DFT results

Formula; Space group; System; Theory; Remark; Electron affinity (EA) [eV]
LaAgO; P4/nmm, #129; (100) surface, slab thickness = 12.0 Å; DFT (LDA); -; 2.50
RbAlO2; I-42d; (110) surface, 7.9 Å film; WC; -; 1.45
ordered CdSe0.6Te0.4; I-4m2, #119; (100) surface, slab thickness = 4.4 Å; DFT-r2SCAN; -; 3.60
ScCuO2; -; (11-20) film, about 10 Å thick, with Y for the outermost Sc; HSEsol; -; 1.10
SrZnCl4; I41/a, #88; (001) surface, slab thickness = 3.6 Å; DFT-PBEsol; -; 2.83
Li3As; P63/mmc, #194; (0001) surface, slab thickness = 15.6 Å; DFT-PBEsol; -; 2.12
ordered WS1.5Te0.5; -; isolated sheet; DFT-HSE06; doubtful; 4.12
La3Ta2N6; I4/mmm, #139; (101) surface, slab thickness = 7.9 Å; DFT-r2SCAN; -; 2.31
PbBrI; Pnma; (110) surface, 10.0 Å film; rMS-RPBEl; -; 3.15
Zr2TiS4Se2; Cm, #8; isolated sheet, layer number N = 1; rVV10; -; 5.47
Si2Se; Cmcm, #63; isolated sheet, layer number N = 1; mTASK; -; 4.04
bowieite (Rh2S3); -; (010) surface, slab thickness = 6.0 Å; HISS; -; 5.43
SnGe4S2Se3; R3m, #160; (11-20) surface, slab thickness = 7.8 Å; r²SCAN-L; doubtful: the cells may differ in a second way, such as a distortion that only some of them made, so their differences needn't come from the stated change; 3.91
HgZn4STe4; R3m; (11-20) surface, 6.4 Å film; DFT-HSE06; -; 3.47
LaOAt; -; neutral At vacancy in a sheet, 24-atom cell; DFT-r2SCAN; doubtful; 2.94
LaCuS2; P3m1, #156; (11-20) surface, slab thickness = 12.1 Å; PBEsol+D3(BJ); -; 2.54
Sr2CaIn2As4; C2/m, #12; (010) surface, slab thickness = 8.5 Å; HISS; -; 3.55
ordered Rb0.5Li0.5Br; Immm, #71; (100) surface, slab thickness = 10.7 Å; vdW-DF3-opt2; -; 2.38
Ca3InN3; Cmcm, #63; (001) surface, slab thickness = 5.0 Å; DFT-r2SCAN; -; 2.83
In2B2PAs3; Cm, #8; (010) surface, slab thickness = 3.7 Å; DFT-PBEsol; -; 4.12
GaAlSe3; -; Sn substituting for Ga in a sheet, 1 in 6; WC; -; 5.34
ZrS2; R-3m, #166; isolated sheet, thickness of 3 layers; HSE06+D3; -; 5.21
Tl3ClBr2; Immm, #71; (010) surface, slab thickness = 13.0 Å; DFT-r2SCAN; -; 2.48
Rb2AgBiCl6; I4/m; (100) surface, 11.0 Å film; HISS; -; 3.51